Calculated properties

H-transfer step from adsorbed CHCHC to the Rh(211) surface, CHCHC* → CCHC* + H*; rev-vdW-DF2; dTS(C-H), breaking bond: 1.56 angstrom; magnitude of the imaginary vibrational wavenumber at the saddle point, slab kept rigid: 761 1/cm; total net Bader charge of the adsorbed species in the TS geometry: -0.60 e; ZPE(TS) − ZPE(reactant state): -0.17 eV
H-transfer step from adsorbed CH3CH2CH2C to the Ru(10-11) surface, CH3CH2CH2C* → CH3CH2CHC* + H*; rev-vdW-DF2; dTS(C-H), breaking bond: 1.67 angstrom; magnitude of the imaginary vibrational wavenumber at the saddle point, slab kept rigid: 763 1/cm; total net Bader charge of the adsorbed species in the TS geometry: -0.56 e; ZPE(TS) − ZPE(reactant state): -0.13 eV
the reaction Mo((CH3)3CN)2* + O* → Mo(CH3C(CH2)(CH3)N)((CH3)3CN)* + OH* on Mo(321); rev-vdW-DF2; dTS(C-H), breaking bond: 1.48 angstrom; forming H-O bond distance at the TS: 1.27 angstrom; magnitude of the imaginary vibrational wavenumber at the saddle point, slab kept rigid: 1450 1/cm; total net Bader charge of the adsorbed species in the TS geometry: -2.31 e; ZPE(TS) − ZPE(reactant state): -0.15 eV
H-transfer step from adsorbed CHCH(CH)O to the Ir(211) surface, CHCH(CH)O* → CHCH(C)O* + H*; rev-vdW-DF2; dTS(C-H), breaking bond: 1.51 angstrom; magnitude of the imaginary vibrational wavenumber at the saddle point, slab kept rigid: 788 1/cm; total net Bader charge of the adsorbed species in the TS geometry: -0.83 e; ZPE(TS) − ZPE(reactant state): -0.16 eV
H-transfer step from adsorbed CH3NC(CH3)NCHO to the Cu(111) surface, CH3NC(CH3)NCHO* → CH3NC(CH3)NCO* + H*; rev-vdW-DF2; dTS(C-H), breaking bond: 1.70 angstrom; magnitude of the imaginary vibrational wavenumber at the saddle point, slab kept rigid: 683 1/cm; total net Bader charge of the adsorbed species in the TS geometry: -0.67 e; ZPE(TS) − ZPE(reactant state): -0.21 eV